Cs2Ta3Ru2MoTe6 [Pm, No. 6]
functional: vdW-DF3-opt2
density: 7.66 g/cm³
energy above competing phases: 15 meV/atom
states at Fermi level: 0.31 per eV per atom

Cu7S3Cl4 [Cm, No. 8]
functional: DFT (r2SCAN)
density: 4.33 g/cm³
energy above competing phases: 5 meV/atom
cohesive energy: 3.43 eV/atom
states at Fermi level: 0.48 per eV per atom

Mg2TiAlB8 [Pmmm, No. 47]
functional: DFT (r2SCAN)
density: 3.24 g/cm³
energy above competing phases: 32 meV/atom
cohesive energy: 5.49 eV/atom
states at Fermi level: 0.14 per eV per atom

ZnHfTaN3 [R3m, No. 160]
functional: r2SCAN+rVV10
density: 11.39 g/cm³
energy above competing phases: 104 meV/atom
cohesive energy: 6.42 eV/atom